Computed values

According to PBEsol, the band of the twist of SiH2 bonded to Cl and O (one mode per cell) at the reacting site after the step O-SiMe3* + SiH2Cl2 → O-SiH2Cl* + SiMe3Cl (earlier: SiMe3(NMe2) binds at O-H and loses NMe2 as HNMe2) on low-cristobalite SiO$_{2}$(101) (single-silanol coverage: 4.9 nm⁻²) (in-plane cell area of 1.6 nm²) (remark: such values missed their lab check in r2SCAN+rVV10; the product may have lower forms) has an ω$_{harm}$ of 706 cm-1.